## hydroxylated (101) face of α-cristobalite SiO₂ with 4.9 OH nm⁻² present as single silanols, band of the O-H stretch of weakly hydrogen-bonded OH bonded to Si (the lower in wavenumber of 2 such; one mode per cell) at the reacting site after the step Hf-O-H* + ZrCl4 → Hf-O-ZrCl3* + HCl (earlier: HfCl4 binds at O-H and loses Cl as HCl, then H2O replaces the grafted group's Cl with OH, releasing HCl (three times)), 1.6 nm² cell
GGA-PBEsol results
remark: such values missed their lab check in r2SCAN+rVV10; the product may have lower forms
wave number (harmonic): 3391 1/cm

## amorphous InGaZnO4, Zn atom (bonded to 4 O; 3.78 Å from the defect) at an O vacancy (charge 0; the missing O was bonded to 1 Ga and 3 Zn; nearest metals Zn at 1.7 Å, Zn at 1.8 Å, Ga at 1.8 Å, Zn at 2.6 Å and In at 3.4 Å)
HSE06 on r²SCAN geometries results
remark: such values missed their lab check; a learned potential made the glass
⁶⁷Zn NQCC (C_Q): 27.6 MHz

## elementary step SiN(CH₃)₂* + * → N(CH₃)₂* + Si* on Mo(111)
optB88-vdW//rev-vdW-DF2 results
remark: the same calculation in rev-vdW-DF2 missed its lab check
activation energy (Ea) relative to the adsorbed reactant state: 0.35 eV

## bare monoclinic HfO2(-111), ordered monolayer of the sulfonic acid C12H26O3S (R-SO3H → RSO3* + H*, R = dodecyl, H* on a surface anion), 2.29 molecules per nm², 1 per cell
rev-vdW-DF2 results
number of gauche defects in the tails: 0 per cell
avg. no. of bonds to substrate: 2 per molecule
mean O_ads–Hf_surf bond length: 2.21 Å

## clean strained Si(001)-(2×1), ε∥ = −3.0%, reaction SiHCl3(g) → SiHCl2* + Cl* (dissociative adsorption; the two halves go to the two atoms of one dimer) at whichever two nearby dimer atoms give the lowest path (bare Si and bare Si), 2.22 nm² cell
transition-state theory on HSE06-D3(BJ)//r²SCAN+rVV10 results
remark: r2SCAN+rVV10 missed its lab check on barriers
log k (base 10, s⁻¹) referenced to the adsorbed state, T = 800 °C: 11.1
log k (base 10, s⁻¹) referenced to the adsorbed state, T = 1000 °C: 11.2

## a-Ga-Zn-O (Ga:Zn = 1:5) containing an H_i defect, mean over sites
DD-PBE0 results
remark: a learned potential made the glass; not checked against measurements; some of its traps are shallow in r2SCAN, and may ionise in a larger cell
transition level (-/+) below Ec: -0.02 eV
Ec − E(+1/-1), both charge states taken after any downhill hop: -0.01 eV

## Co at the (10-12)[1-210] symmetric tilt grain boundary in hcp Ru, substituting for Ru, 5.84 solute atoms per nm²
r²SCAN results
remark: the functionals differ on the solute's moment
magnetic moment of the Co solute: 1.61 Bohr magnetons